Computed values

According to HSE06 + SOC, orthorhombic Se$_{2}$Th (space group Pnma) has a ratio of electrical conductivity to relaxation time at 600 K without doping of 0.00015 ×10¹⁸ per Ω m s and a ratio of electrical conductivity to relaxation time at 900 K without doping of 0.0086 ×10¹⁸ per Ω m s.
According to r2SCAN, gamma′-AlCu$_{3}$ (at 300 K) (remark: metallic, and in good metals electrons carry most of the heat; the lattice part leaves out scattering by electrons, so may be too high) has an electronic thermal conductivity LσT at 300 K (Wiedemann–Franz) of 170 W/m-K, a κ$_{L}$ of 7.0 W/m-K, a κ$_{L}$ (isotopically pure) of 7.1 W/m-K, a lattice thermal conductivity at a grain size of 100 nm of 5.3 W/m-K, a phononic thermal diffusivity of 2.2 mm²/s, a constant-volume heat capacity of 3.18 MJ/(m³ K) and a heat-capacity-weighted mean anharmonic linewidth relative to frequency (%) of 1.7.
According to HSE06 + SOC, holes in Pd3Bi2Se2 (space group C2/m) has a Seebeck coefficient α for a doping density of 1e+18/cm³ at 600 K of -8 μV/K, a Seebeck coefficient α for a doping density of 1e+19/cm³ at 600 K of -8 μV/K, a Seebeck coefficient α for a doping density of 1e+20/cm³ at 600 K of -8 μV/K and a Seebeck coefficient α for a doping density of 1e+21/cm³ at 600 K of -13 μV/K.
According to HSE06 + SOC, holes in BiNbO4 (space group P-1) has a peak τ-scaled power factor σS²/τ at 300 K of 7.5 ×10¹⁰ W/(m K² s), a peak τ-scaled power factor σS²/τ at 600 K of 12 ×10¹⁰ W/(m K² s) and a peak τ-scaled power factor σS²/τ at 900 K of 13 ×10¹⁰ W/(m K² s).